First-principles data

| Compound | Space group | Method | Result |
|---|---|---|---|
| LaIn2NC2 | P-3m1, trigonal | MACE-MPA-0 (machine-learned potential) | wavenumber of the lowest-lying optical phonon at the Brillouin zone centre (negative if imaginary) -164.2 cm-1 |
| NaLi3H4 | Pm-3m, cubic | GGA-PBEsol | GH 33.43 GPa; modulus of elasticity (Hill average) 74.70 GPa; largest normal-mode wavenumber at the simulation cell's Brillouin-zone center 1140 cm-1; alloy formation enthalpy from the Fm-3m parent compounds LiH and NaH 58.73 meV/atom; ν (Hill average) 0.117; polycrystalline longitudinal elastic wave velocity vl 8.639 km s⁻¹ |
| Ba2CaSnSe2S2 | P2/m, monoclinic | PET-MAD-S 1.6 (machine-learned potential) | compression modulus 46 GPa |
| Ti4IrAu | P4/mmm | GGA-PBEsol | compression modulus 168 GPa |